Crystal; Space group; System; Method; Remark; Result
α-quartz SiO2; No. 154; substitutional Ir impurity at the Si site, charge -3, spin 1, about C1 symmetry, nucleus: O with 2 Si at 1.58 to 1.68 Å, 3.23 Å from the atom with the most spin; PBEsol on HSE06 geometries; the ground state is unsure; "isotropic ¹⁷O HFCC -8.76 MHz; b(¹⁷O) in A∥ = a + 2b -1.23 MHz; nuclear quadrupole coupling constant of ¹⁷O -4.99 MHz; site spin magnetisation (Voronoi-cell integration) 0.023 electrons"
baddeleyite-type HfO2; -; pair made of F at an interstitial site and a substitutional N impurity at the O site, charge -1, spin 1/2, on the O site with 3 Hf at a mean 2.08 Å, about C1 symmetry, nucleus: O with 4 Hf at 2.12 to 2.29 Å, 2.65 Å from the atom with the most spin; HSE06; this charge is never the stable one; "isotropic ¹⁷O HFCC -13.0 MHz; b(¹⁷O) in A∥ = a + 2b -3.73 MHz; nuclear quadrupole coupling constant of ¹⁷O -0.86 MHz; nuclear quadrupole coupling asymmetry η 0.31; site spin magnetisation (Voronoi-cell integration) 0.021 electrons; spin-up minus spin-down s occupation in the atom's PAW sphere 0.002 electrons"
α-Al2O3; R-3c; C on Al's site next to a vacancy of Al, charge +1, spin 3/2, about C1 symmetry, nucleus: O with 4 Al at 1.85 to 2.07 Å, 2.44 Å from the atom with the most spin; DD-PBE0 on HSE06 geometries; "a state with opposed spins is lower; the ground state is unsure"; "isotropic ¹⁷O HFCC -7.70 MHz; b(¹⁷O) in A∥ = a + 2b -6.99 MHz; site spin magnetisation (Voronoi-cell integration) 0.118 electrons"